Q: What does r²SCAN with HSE06 band edges give for substitutional Cl on the O site in ZnO (under the most favourable growth conditions for the dopant, Δμ_Cl = -2.07 eV and Δμ_O = -3.28 eV relative to the elemental phases) (remark: not converged with the cell's size; not checked against measurements)?
A: The defect formation energy at the valence band maximum (q = +1) is -1.76 eV and the energy of defect formation with the Fermi level at the gap centre is -0.49 eV.

Task: estimate the r²SCAN with HSE06 band edges result for interstitial Pd in MgO (Fm-3m) (in the growth that favours it most, with chemical potentials relative to the elements of 0 eV for Pd) (remark: a lower state may be missing; an unsure finite-size correction; not checked against measurements).
Answer: defect formation energy at the valence band maximum (q = +3) 3.91 eV

Task: estimate the r²SCAN with HSE06 band edges result for F at an interstitial site in WO3 (P21/c) (at the chemical-potential limit giving the lowest formation energy, Δμ(F) = -2.48 eV (elemental reference)) (remark: a lower state may be missing; not checked against measurements).
Answer: defect formation energy at the valence band maximum (q = +2) -1.00 eV, defect formation energy at the valence band maximum (q = +1) 0.61 eV, defect formation energy at the valence band maximum (q = 0) 2.92 eV, defect formation energy at the valence band maximum (q = -1) 4.06 eV and energy of defect formation with the Fermi level at the gap centre 2.11 eV

Task: estimate the r²SCAN with HSE06 band edges result for B at an interstitial site in GaAs (at the chemical-potential limit giving the lowest formation energy, Δμ(B) = -0.09 eV (elemental reference)) (remark: a lower state may be missing; not checked against measurements).
Answer: defect formation energy at the valence band maximum (q = +3) 3.97 eV, defect formation energy at the valence band maximum (q = +2) 3.60 eV, defect formation energy at the valence band maximum (q = +1) 3.48 eV, defect formation energy at the valence band maximum (q = 0) 4.42 eV, defect formation energy at the valence band maximum (q = -1) 5.42 eV and defect formation energy at the valence band maximum (q = -2) 7.25 eV

Task: estimate the HSE06 result for P at an interstitial site in YAG (Y3Al5O12) (using elemental reference phases for the atomic chemical potentials) (remark: a lower state may be missing; the guest may have taken a host atom's site; not checked against measurements).
Answer: defect formation energy at the valence band maximum (q = -3) 22.53 eV

Task: estimate the r²SCAN with HSE06 band edges + a hydrogenic model with r²SCAN's band mass result for substitutional Ta on the In site in ZnInGaO4 (R3m) (under the most favourable growth conditions for the dopant, Δμ_Ta = -3.48 eV and Δμ_In = -0.02 eV relative to the elemental phases) (remark: not checked against measurements).
Answer: defect formation energy at the valence band maximum (q = +1) -1.60 eV and defect formation energy at the valence band maximum (q = 0) 1.39 eV

Q: What does r²SCAN with HSE06 band edges give for substitutional Be on the Si site in sinoite (Si2ON2) (under the most favourable growth conditions for the dopant, Δμ_Be = -2.09 eV and Δμ_Si = -1.6 eV relative to the elemental phases) (remark: an unsure finite-size correction; not checked against measurements)?
A: The defect formation energy at the valence band maximum (q = -2) is 8.94 eV and the energy of defect formation with the Fermi level at the gap centre is 2.33 eV.

Q: What does r²SCAN with HSE06 band edges give for substitutional Ti on the Hf site in HfO2 (Pca21) (under the most favourable growth conditions for the dopant, Δμ_Ti = -2.02 eV and Δμ_Hf = -3.37 eV relative to the elemental phases) (remark: not checked against measurements)?
A: The defect formation energy at the valence band maximum (q = +2) is -0.94 eV, the defect formation energy at the valence band maximum (q = 0) is 0.56 eV, the defect formation energy at the valence band maximum (q = -1) is 4.51 eV, the defect formation energy at the valence band maximum (q = -2) is 9.48 eV and the energy of defect formation with the Fermi level at the gap centre is 0.56 eV.

Task: estimate the HSE06 result for substitutional P on the F site in fluorite CaF2 (using elemental reference phases for the atomic chemical potentials) (remark: not checked against measurements).
Answer: defect formation energy at the valence band maximum (q = -1) 16.64 eV and defect formation energy at the valence band maximum (q = -2) 23.86 eV

Q: What does r²SCAN with HSE06 band edges + a hydrogenic model with r²SCAN's band mass give for Mg at an interstitial site in Zn2SnO4 (P4122) (at the chemical-potential limit giving the lowest formation energy, Δμ(Mg) = -3.24 eV (elemental reference)) (remark: a lower state may be missing; not checked against measurements)?
A: The defect formation energy at the valence band maximum (q = +1) is -0.20 eV and the defect formation energy at the valence band maximum (q = 0) is 3.04 eV.

Task: estimate the r²SCAN+rVV10 with HSE06 band edges result for C at an interstitial site in InP (at the chemical-potential limit giving the lowest formation energy, Δμ(C) = 0 eV (elemental reference)) (remark: a lower state may be missing; not checked against measurements).
Answer: defect formation energy at the valence band maximum (q = +3) 3.89 eV, defect formation energy at the valence band maximum (q = +2) 3.58 eV, defect formation energy at the valence band maximum (q = 0) 4.63 eV, defect formation energy at the valence band maximum (q = -1) 6.08 eV and defect formation energy at the valence band maximum (q = -2) 7.67 eV

Task: estimate the r²SCAN+rVV10 with HSE06 band edges result for substitutional Hf on the Mo site in 2H-MoS2 (P63/mmc) (under the most favourable growth conditions for the dopant, Δμ_Hf = -2.44 eV and Δμ_Mo = 0 eV relative to the elemental phases) (remark: not checked against measurements).
Answer: defect formation energy at the valence band maximum (q = 0) 1.69 eV, defect formation energy at the valence band maximum (q = -1) 2.06 eV, defect formation energy at the valence band maximum (q = -2) 2.85 eV and energy of defect formation with the Fermi level at the gap centre 1.32 eV

Q: What does r²SCAN with HSE06 band edges give for C on N's site in ScAl7N8 (Cm) (an ordered alloy, on the 4b site with 3 Al + 1 Sc neighbours at a mean 1.91 Å, in the growth that favours it most, with chemical potentials relative to the elements of 0 eV for C and -2.67 eV for N) (remark: the host itself is unstable; the chemical potentials are unsure; not checked against measurements)?
A: The defect formation energy at the valence band maximum (q = +2) is 0.31 eV, the defect formation energy at the valence band maximum (q = +1) is 0.95 eV, the defect formation energy at the valence band maximum (q = 0) is 1.89 eV, the defect formation energy at the valence band maximum (q = -1) is 4.49 eV and the energy of defect formation with the Fermi level at the gap centre is 1.82 eV.

Q: What does r²SCAN with HSE06 band edges give for B on O's site in HfZrO4 (P-1) (an ordered alloy, on the 2i site with 1 Hf + 2 Zr + 1 O neighbours at a mean 2.20 Å, in the growth that favours it most, with chemical potentials relative to the elements of -0.18 eV for B and -4.2 eV for O) (remark: not checked against measurements)?
A: The defect formation energy at the valence band maximum (q = -2) is 13.80 eV and the defect formation energy at the valence band maximum (q = -3) is 18.28 eV.

Q: What does r²SCAN with HSE06 band edges give for Ru at an interstitial site in anatase TiO2 (at the chemical-potential limit giving the lowest formation energy, Δμ(Ru) = 0 eV (elemental reference)) (remark: a lower state may be missing; not checked against measurements)?
A: The defect formation energy at the valence band maximum (q = +3) is -6.10 eV, the defect formation energy at the valence band maximum (q = +2) is -3.70 eV, the defect formation energy at the valence band maximum (q = +1) is -0.18 eV and the defect formation energy at the valence band maximum (q = 0) is 2.94 eV.

Q: What does r²SCAN with HSE06 band edges give for substitutional As on the O site in tetragonal PbTiO3 (P4mm) (site 1b, first shell 1 × Ti at 1.76 Å on average, in the dopant's best-case growth limit, with As at -0.01 eV and O at -2.51 eV versus their elemental reference phases) (remark: not checked against measurements)?
A: The defect formation energy at the valence band maximum (q = +4) is -1.47 eV, the defect formation energy at the valence band maximum (q = +3) is -0.47 eV, the defect formation energy at the valence band maximum (q = +2) is 1.28 eV, the defect formation energy at the valence band maximum (q = +1) is 2.43 eV, the defect formation energy at the valence band maximum (q = 0) is 3.93 eV and the defect formation energy at the valence band maximum (q = -1) is 5.43 eV.

Q: What does r²SCAN with HSE06 band edges give for interstitial Ar in ZrO2 (P42/nmc) (in the growth that favours it most, with chemical potentials relative to the elements of 0 eV for Ar) (remark: a lower state may be missing; an unsure finite-size correction; not checked against measurements)?
A: The defect formation energy at the valence band maximum (q = +4) is 0.25 eV.

Q: What does r²SCAN with HSE06 band edges give for substitutional Sn on the B site in cubic BN (under the most favourable growth conditions for the dopant, Δμ_Sn = 0 eV and Δμ_B = -1.6 eV relative to the elemental phases) (remark: not converged with the cell's size; not checked against measurements)?
A: The defect formation energy at the valence band maximum (q = +1) is 6.44 eV and the energy of defect formation with the Fermi level at the gap centre is 9.34 eV.

Task: estimate the HSE06 result for Ru at an interstitial site in tetragonal perovskite BaTiO3 (using elemental reference phases for the atomic chemical potentials) (remark: the perfect host is probably unstable at 0 K; a lower state may be missing; a hybrid suits this metal reservoir poorly; not checked against measurements).
Answer: defect formation energy at the valence band maximum (q = 0) 5.15 eV

Task: estimate the r²SCAN+rVV10 with HSE06 band edges result for substitutional F on the Sb site in GaSb (under the most favourable growth conditions for the dopant, Δμ_F = -3.93 eV and Δμ_Sb = -0.42 eV relative to the elemental phases) (remark: an unsure finite-size correction; the defect may not keep this charge in a larger cell; not checked against measurements).
Answer: defect formation energy at the valence band maximum (q = +1) 2.85 eV and defect formation energy at the valence band maximum (q = -3) 4.78 eV

Task: estimate the r²SCAN+rVV10 with HSE06 band edges result for Mg on Sn's site in alpha-SnO (P4/nmm) (in the growth that favours it most, with chemical potentials relative to the elements of -3.13 eV for Mg and 0 eV for Sn) (remark: an unsure finite-size correction; not checked against measurements).
Answer: defect formation energy at the valence band maximum (q = 0) 0.99 eV and energy of defect formation with the Fermi level at the gap centre 0.99 eV

Q: What does r²SCAN with HSE06 band edges give for substitutional Ti on the Ce site in ceria (CeO2) (Fm-3m) (under the most favourable growth conditions for the dopant, Δμ_Ti = -5.04 eV and Δμ_Ce = -6.21 eV relative to the elemental phases) (remark: not checked against measurements)?
A: The defect formation energy at the valence band maximum (q = +4) is -2.25 eV, the defect formation energy at the valence band maximum (q = +3) is -1.87 eV, the defect formation energy at the valence band maximum (q = +2) is -0.96 eV, the defect formation energy at the valence band maximum (q = +1) is 0.85 eV, the defect formation energy at the valence band maximum (q = 0) is 1.70 eV and the energy of defect formation with the Fermi level at the gap centre is 1.70 eV.

Task: estimate the r²SCAN+rVV10 with HSE06 band edges result for substitutional Y on the Sb site in rhombohedral Sb2Te3 (under the most favourable growth conditions for the dopant, Δμ_Y = -3.89 eV and Δμ_Sb = 0 eV relative to the elemental phases) (remark: an unsure finite-size correction; not checked against measurements).
Answer: defect formation energy at the valence band maximum (q = 0) 0.26 eV and energy of defect formation with the Fermi level at the gap centre 0.26 eV

Q: What does r²SCAN with HSE06 band edges give for substitutional Sb on the Si site in α-Si3N4 (Wyckoff 6c, CN = 4 (N), d_avg = 1.74 Å, growth conditions minimizing the formation energy, with μ_Sb − μ_Sb(element) = 0 eV and μ_Si − μ_Si(element) = -1.6 eV) (remark: not checked against measurements)?
A: The defect formation energy at the valence band maximum (q = +1) is 1.90 eV, the defect formation energy at the valence band maximum (q = 0) is 5.43 eV, the defect formation energy at the valence band maximum (q = -1) is 8.19 eV, the defect formation energy at the valence band maximum (q = -2) is 13.66 eV and the energy of defect formation with the Fermi level at the gap centre is 4.97 eV.

Task: estimate the r²SCAN with HSE06 band edges result for substitutional Ta on the Ga site in GaAl7N8 (Cm) (ordered phase of the alloy, optimal growth conditions for incorporation, chemical potentials of -1.4 eV (Ta) and 0 eV (Ga) relative to their elemental references) (remark: an unsure finite-size correction; not checked against measurements).
Answer: defect formation energy at the valence band maximum (q = -3) 20.61 eV

Task: estimate the r²SCAN with HSE06 band edges result for Pd at an interstitial site in AlN (at the chemical-potential limit giving the lowest formation energy, Δμ(Pd) = -0.13 eV (elemental reference)) (remark: a lower state may be missing; the defect may not keep this charge in a larger cell; not checked against measurements).
Answer: defect formation energy at the valence band maximum (q = -3) 24.83 eV

Task: estimate the HSE06 result for Si at an interstitial site in CuAu-I GaAlAs2 (chemically ordered alloy, elemental reservoirs (Δμi = 0 for all species)) (remark: a lower state may be missing; the guest may have taken a host atom's site; not checked against measurements).
Answer: defect formation energy at the valence band maximum (q = +4) 1.73 eV

Task: estimate the r²SCAN with HSE06 band edges + a hydrogenic model with r²SCAN's band mass result for Bi on Ge's site in zinc-blende GeSi (F-43m) (in the growth that favours it most, with chemical potentials relative to the elements of 0 eV for Bi and 0 eV for Ge) (remark: not checked against measurements).
Answer: defect formation energy at the valence band maximum (q = 0) 2.06 eV

Q: What does r²SCAN+rVV10 with HSE06 band edges give for substitutional vanadium on the Ge site in rhombohedral GeTe (under the most favourable growth conditions for the dopant, Δμ_V = -1.49 eV and Δμ_Ge = 0 eV relative to the elemental phases) (remark: the defect may not keep this charge in a larger cell; not checked against measurements)?
A: The defect formation energy at the valence band maximum (q = +2) is 1.50 eV, the defect formation energy at the valence band maximum (q = +1) is 1.03 eV and the defect formation energy at the valence band maximum (q = -3) is 3.49 eV.

Task: estimate the r²SCAN with HSE06 band edges result for interstitial Ta in FeSi-type RuSi (P213) (in the growth that favours it most, with chemical potentials relative to the elements of -0.8 eV for Ta) (remark: an unsure finite-size correction; not converged with the cell's size; a lower state may be missing; the guest may have taken a host atom's site; not checked against measurements).
Answer: defect formation energy at the valence band maximum (q = +3) 5.23 eV and energy of defect formation with the Fermi level at the gap centre 6.34 eV

Task: estimate the r²SCAN with HSE06 band edges result for substitutional Mo on the Y site in YAl3N4 (Cm) (ordered phase of the alloy, optimal growth conditions for incorporation, chemical potentials of 0 eV (Mo) and -2.6 eV (Y) relative to their elemental references) (remark: the host itself is unstable; the chemical potentials are unsure; not checked against measurements).
Answer: defect formation energy at the valence band maximum (q = +2) -4.37 eV, defect formation energy at the valence band maximum (q = +1) -2.34 eV, defect formation energy at the valence band maximum (q = 0) 0.64 eV, defect formation energy at the valence band maximum (q = -1) 4.49 eV, defect formation energy at the valence band maximum (q = -2) 8.49 eV and energy of defect formation with the Fermi level at the gap centre -0.66 eV

Task: estimate the r²SCAN with HSE06 band edges result for As on O's site in B-Nb2O5 (C2/c) (on the 8f site with 2 Nb neighbours at a mean 1.94 Å, in the growth that favours it most, with chemical potentials relative to the elements of 0 eV for As and -3.19 eV for O) (remark: a lower state may be missing; an unsure finite-size correction; not checked against measurements).
Answer: defect formation energy at the valence band maximum (q = +5) -12.75 eV